DFT results

Task: estimate the r2SCAN result for Mg₅S₄Te (I4̄m2, tetragonal) (+2% biaxial strain in the (001) plane).
Answer: lowest optical phonon frequency at Γ (imaginary shown as negative) 57.21 cm⁻¹, average ε∞ 4.098, orientationally averaged refractive index in the long-wavelength limit 2.024 and double refraction (ne − no) -0.006

Task: estimate the LDA result for Cd₂Hg₂SeS₃ (C2, monoclinic).
Answer: lowest optical phonon frequency at Γ (imaginary shown as negative) 29.67 cm⁻¹

Task: estimate the r2SCAN result for LaIn₂Al (P4/mmm, tetragonal).
Answer: lowest optical phonon frequency at Γ (imaginary shown as negative) 69.25 cm⁻¹

Q: What does LDA give for TaPtGa (P63/mmc)?
A: The lowest optical phonon frequency at Γ (imaginary shown as negative) is 37.10 cm⁻¹.

Q: What does MACE-MPA-0 (machine-learned potential) give for Na₂TiCrSe₄ (P2/m, monoclinic)?
A: The lowest optical phonon frequency at Γ (imaginary shown as negative) is 46.06 cm⁻¹.

Task: estimate the HSE06 result for Fe2Co (Fd-3m) (remark: doubtful).
Answer: lowest optical phonon frequency at Γ (imaginary shown as negative) -160.7 cm⁻¹

Task: estimate the PBEsol result for KTaF₆ (potassium hexafluorotantalate) (R3̄, rhombohedral) (on the lattice of TlTaF6).
Answer: lowest optical phonon frequency at Γ (imaginary shown as negative) 44.61 cm⁻¹, average ε∞ 1.660, orientationally averaged refractive index in the long-wavelength limit 1.288 and double refraction (ne − no) 0.000

Task: estimate the r2SCAN result for BaSn₂O₃ (C2/c, monoclinic) (+0.75% shear strain between [001] and [010]).
Answer: lowest optical phonon frequency at Γ (imaginary shown as negative) 33.90 cm⁻¹, average ε∞ 5.400 and orientationally averaged refractive index in the long-wavelength limit 2.324